1. trigonal intermetallic Pu2TaRh9 (space group P-3m1, no. 164): PET-OMat-S (machine-learned potential) incompressibility 231 GPa
2. monoclinic Ga4AlIn5P4Sb6 (space group Cm, no. 8): PET-OMat-S (machine-learned potential) incompressibility 48 GPa
3. rhombohedral Ga13CN (space group R3m, no. 160): HSE06 incompressibility 75 GPa
4. monoclinic silver zinc silicide Ag2ZnSi2 (space group C2/m, no. 12): r2SCAN incompressibility 85 GPa
5. monoclinic Al2PN (space group Cm, no. 8): PET-MAD-S 1.6 (machine-learned potential) incompressibility 135 GPa
6. orthorhombic hafnium tantalum molybdenum silicide Hf2TaMoSi2 (space group Pmn21, no. 31): PBEsol incompressibility 191 GPa
7. rhombohedral lithium iron hafnium oxide LiFeHf2O6 (space group R3, no. 146): MACE-MPA-0 (machine-learned potential) incompressibility 125 GPa
8. monoclinic magnesium cadmium chloride MgCd2Cl6 (space group C2/m, no. 12): rVV10 incompressibility 25 GPa
9. tetragonal strontium iridium silicide SrIrSi (space group P4/nmm, no. 129): PBEsol incompressibility 44 GPa
10. rhombohedral CdHg3Se3Te (space group R3m, no. 160): r2SCAN incompressibility 47 GPa
11. MnCo8 (space group I4/mmm): MEAM (force field) incompressibility 192 GPa
12. NaCl-type CuO: vdW-DF3-opt2 incompressibility 198 GPa
13. triclinic Zn3CoTe4O12 (space group P-1, no. 2): HSE06 incompressibility 77 GPa
14. tetragonal intermetallic MnFe2Co9 (space group P4/mmm, no. 123): SevenNet-l3i5 (machine-learned potential) incompressibility 220 GPa
15. tetragonal In4GaAs4Sb (space group I-4m2, no. 119): PBEsol incompressibility 54 GPa
16. tetragonal intermetallic BaBi2 (space group I41/amd, no. 141): r2SCAN incompressibility 39 GPa
17. monoclinic CuI2Cl (space group P21/m, no. 11): LDA incompressibility 31 GPa
18. Zr6FeCo5 (space group Cmmm): PET-OMat-S (machine-learned potential) incompressibility 131 GPa
19. orthorhombic intermetallic Nb2Pt3 (space group Immm, no. 71): PBEsol incompressibility 260 GPa
20. Ni4Fe4CoPd5 (space group Pm): SevenNet-l3i5 (machine-learned potential) incompressibility 146 GPa
21. tetragonal IrNi2Ge2Si (space group P4mm, no. 99): PBEsol incompressibility 174 GPa
22. monoclinic intermetallic Ca2Zn3In (space group Cm, no. 8): MACE-MPA-0 (machine-learned potential) incompressibility 41 GPa
23. tetragonal intermetallic FeGaAl (space group I4mm, no. 107): SevenNet-l3i5 (machine-learned potential) incompressibility 142 GPa
24. tetragonal Fe2Rh8PtAuGa4 (space group I4/mmm, no. 139): PET-OMat-S (machine-learned potential) incompressibility 184 GPa
25. Li4SnO4 (space group Cmcm): PBEsol incompressibility 78 GPa
26. orthorhombic Mg2Cd3STe4 (space group Imm2, no. 44): SevenNet-0 (machine-learned potential) incompressibility 36 GPa
27. Ag2In2Se3S (space group Pc): MACE-MPA-0 (machine-learned potential) incompressibility 42 GPa
28. monoclinic ordered Al0.25In0.75Se (space group Cm, no. 8): rev-vdW-DF2 incompressibility 26 GPa
29. CdMn2Br6 (space group P-31m): rVV10 incompressibility 24 GPa
30. Zn3SnSe4 (space group I-42m): PET-OMAD-S (machine-learned potential) (remark: doubtful: the cell is unstable against strain in DFT) incompressibility 53 GPa
31. orthorhombic Li2BaAsP (space group Fmm2, no. 42): PET-OMAD-S (machine-learned potential) incompressibility 45 GPa
32. Mg3ZrTa2Zn3Sn3 (space group P-1): PET-MAD-S 1.6 (machine-learned potential) incompressibility 85 GPa